First-principles data

compound, space group, method, volume [Å³/atom]
ordered Hg0.2Zn0.8Te, I-4m2, Stillinger-Weber (force field), 29